At the ωB97M-V//ωB97X-D3(BJ) level, gaseous P2H4 (name: diphosphane) shows a P 3p character of the orbital vacated on vertical ionization of 85 %, a P 3s character of the orbital vacated on vertical ionization of 11 % and a hole-orbital RMS radius (vertical ionisation) of 1.9 Å.
At the ωB97M-V//ωB97X-D3(BJ) level, gaseous PH(iPr) (name: hydrido(isopropyl)phosphorus) shows a P 3p character of the orbital vacated on vertical ionization of 93 % and a hole-orbital RMS radius (vertical ionisation) of 1.6 Å.
At the ωB97M-V//ωB97X-D3(BJ) level, gaseous PH2 (name: phosphorus dihydride) shows a P 3p character of the orbital vacated on vertical ionization of 99 % and a hole-orbital RMS radius (vertical ionisation) of 1.4 Å.